With harmonic transition-state theory on optB88-vdW//rev-vdW-DF2, we obtain for the reaction H2O2* → 2 OH* on Mo(110) precovered with 1.1 PhMe per nm² (lateral cell area: 1.75 nm²) (remark: the same calculation in rev-vdW-DF2 missed its lab check on clean surfaces' barriers; a lower path, on which other bonds change too, may exist; no saddle, as the path falls straight to the products; may be too fast, as any rise to the separated fragments isn't counted; a reactant or product has no intact minimum) a common logarithm of the rate constant of the back reaction in s⁻¹ per site, at 300 °C and unit coverages of -30.6. With r2SCAN molecular dynamics, we obtain for one impact of a neutral 25 eV H atom on bare amorphous InGaZnO4 (incident along the normal, aimed at a point 0.1 Å from the highest In atom, on a line that passes 1.69 Å from O at the top and 0.10 Å from In 1.2 Å below the top, slab at 0 K) (remark: the pseudopotentials make the closest collision's repulsion too high; one trajectory, not a mean; a learned potential made the glass) a H projectile depth at deepest penetration (from the topmost host atom, positive downward) of 0.37 Å, a minimum projectile–Ga separation during the impact of 3.01 Å, a minimum projectile–In separation during the impact of 0.82 Å, a minimum projectile–O separation during the impact of 1.70 Å, a maximum recoil energy of any O target atom of 0.14 eV and a maximum recoil energy of any In target atom of 0.84 eV. With hybrid DFT (HSE06), we obtain for F_O in amorphous In-Ga-Zn-O (In:Ga:Zn = 3:2:1) (4-fold O site, pre-defect distances 1.85/1.97 Å to Ga and 2.25/2.63 Å to In) (remark: a learned potential made the glass; not checked against measurements; one site in one model) a Fermi level, counted upwards from the conduction band minimum, at which the ion takes two electrons and parts into a neutral O vacancy and a distant ion (charge +1) of 0.58 eV. With transition-state theory on r2SCAN+rVV10, we obtain for the reaction O-SiH(NMe2)2* + NH3 → O-Si(NH2)(NMe2)2* + H2 (co-reactant's ligand exchange; following O-H* + SiH(NMe2)3 → O-SiH(NMe2)2* + HNMe2; the grafted Si is bonded to one O of the surface) on α-cristobalite SiO2(101) surface with 4.9 single silanol groups/nm² (lateral cell size 1.63 nm²) (remark: this method missed its lab check on barriers; a higher saddle may lie on the way) a log10 of the reaction rate per free site (s⁻¹) from the gas phase at 1 Torr and 100 °C of -10.6, a log10 of the reaction rate per free site (s⁻¹) from the gas phase at 1 Torr and 200 °C of -8.1, a log10 of the reaction rate per free site (s⁻¹) from the gas phase at 1 Torr and 300 °C of -6.4, a log10 of the reaction rate per free site (s⁻¹) from the gas phase at 1 Torr and 400 °C of -5.3, a common logarithm of the rate coefficient in s⁻¹ for reaction from the adsorbed state at T = 100 °C of -8.5 and a common logarithm of the rate coefficient in s⁻¹ for reaction from the adsorbed state at T = 200 °C of -4.4. Calculations on a surface O atom (bonded to H and Zn, and to Ga of the adsorbate; donating an H bond to O; 0.6 Å above the adsorbate-free surface's top heavy atom; one of 2 alike) beside reacted GaEt3 (split into C4H10Ga (on O) and C2H5 (on Zn)) on hydroxylated wurtzite ZnO(0001), with 5.6 bridging OH per nm² (coverage 0.92 per nm²) with PBEsol ΔSCF on r2SCAN+rVV10 geometries (remark: its lab check passed, but had no case like this; the slab has an unscreened polarization field; the slab's own field lowers the top's lines by roughly 0.2 eV against the substrate's; other products may be lower) yield an O 1s core-level binding energy (CLBE, from the surface's pre-adsorption vacuum level, aligned to one measured peak) of 534.59 eV and an E_B(O 1s) − E_B(substrate O 1s) of 1.07 eV. With harmonic transition-state theory on optB88-vdW//rev-vdW-DF2, we obtain for the reaction Si2H6* → 2 SiH3* on Si-terminated PtSi(011) (axes b < a < c) precovered with 5.1 F per nm² (lateral cell area: 1.58 nm²) (remark: the same calculation in rev-vdW-DF2 missed its lab check on clean surfaces' barriers; only an estimate, as no saddle converged) a common logarithm of the rate constant of the back reaction in s⁻¹ per site, at 300 °C and unit coverages of -7.1 and a log10 γ (reaction probability per gas-phase collision with the surface, no blocking by the layer, 300 °C) of -17.0. With DFT (r2SCAN), we obtain for an oxygen–zirconium divacancy (v_{O}–v_{Zr}) in HZO (Pc, monoclinic) (on the O sublattice with 1 Hf and 2 Zr neighbours, average bond length 2.11 Å, total magnetization 0 μB for q = -2 and 1 μB for q = -3) (remark: from an extrapolated curve; such barriers missed their lab check, and real ones can be far lower) a Marcus activation energy for electron capture by the defect in charge state -2 of 0.13 eV. Calculations on one Ga atom on free-standing monolayer 1T-HfSe2 with two Se vacancies, one in each face and as close as they can be (where it lands) with r2SCAN+rVV10 (remark: this method missed its lab check) yield a perpendicular distance from the mid-plane of the sheet of 1.55 Å. With hybrid DFT (HSE06), we obtain for a Gd-on-Al substitution (Gd_{Al}) in rhombohedral LAO (R-3c, rhombohedral) (remark: r2SCAN misplaces the host's 4f levels; the host's gap may be too narrow) a (+/0) thermodynamic transition level above the valence band edge of 0.41 eV and a (+/0) thermodynamic transition level below the conduction band edge of 5.07 eV. Calculations on a C atom (bonded to 3 H and C) of intact adsorbed EtOH on aminated monoclinic HfO2(001) with 3.8 × 10¹⁴ cm⁻² bridging NH2 and 3.8 × 10¹⁴ cm⁻² bridging OH (at a coverage of 0.95/nm²) with PBEsol ΔSCF on r2SCAN+rVV10 geometries (remark: not checked against measurements; the surface is metastable, as it has a lower form) yield a ΔBE C 1s (ref. C bonded to 3 H and C in gas-phase EtOH) of -0.36 eV. With PBEsol ΔSCF on HSE06 geometries, we obtain for an N atom (bonded to 3 Si at 1.76 to 1.78 Å; 2.4 Å from the defect's centre; 0.2 Å into the Si from the interface) at an O vacancy (charge 0; 0.5 Å into the amorphous Si2N2O from the interface) in a stack of Si2N2O/Si(001) stack (remark: atoms' shifts narrowly missed their lab check; one small model of the interface; includes this model's interface dipole) a core-level shift (CLS) of N 1s from its mean binding energy inside the pristine (defect-free) amorphous Si2N2O of -0.35 eV, an initial-state contribution to the N 1s core-level shift relative to the mean line position inside defect-free amorphous Si2N2O of 0.45 eV and a total minus initial-state N 1s BE shift, both measured from the mean line inside the amorphous Si2N2O with the defect absent of -0.80 eV. With ωB97X-D3(BJ), we obtain for the product-side complex on the gas-phase ligand-exchange pathway from WO(CH3)Cl3 + Al(CH3)3 to WO(CH3)2Cl2 + Al(CH3)2Cl (multiplicity: singlet) an entropy minus the summed entropies of the isolated reactants, all at 1 bar and 298 K of -197.7 J/(mol K), a Cl···Al separation in the additional bonding contact between the reactants of 2.29 Å, a Mayer bond order (MBO) of the additional Cl–Al bond linking the reactants of 0.63 and a sum of Hirshfeld charges on the atoms of the first reactant of 0.02 e.